Ga on Zr's site next to Ti on Zr's site in monoclinic ZrO2 (space group P21/c) (charge 0, spin 1/2, about C1 symmetry, nucleus: Zr with 7 O at 2.05 to 2.23 Å, 2.15 Å from the atom with the most spin) was studied in DD-PBE0 on HSE06 geometries (remark: hardly checked against measurements for such a metal; a lower, rearranged state exists; the isotropic part is numerically unsure by about 3 MHz; the isotropic part lacks core polarization), where its ⁹¹Zr Fermi contact term A_iso equals 10.7 MHz.